Q: What does HSE06 ΔSCF on r²SCAN+rVV10 geometries give for a surface Zn atom (bonded to 3 O, and to O of the adsorbate; 1.3 Å below the adsorbate-free surface's top heavy atom) beside adsorbed atomic O on hydroxylated (0001) surface of wurtzite ZnO with 5.6 bridging OH groups per nm² (coverage 0.92 per nm²) (remark: the slab has an unscreened polarization field; the slab's own field lowers the top's lines by roughly 0.2 eV against the substrate's; its calibration, in a metal, may not carry over; a bond of the surface opens)?
A: The core-level Zn 2p3/2 binding energy (from the vacuum level of the adsorbate-free surface, calibrated to one measured line) is 1024.56 eV.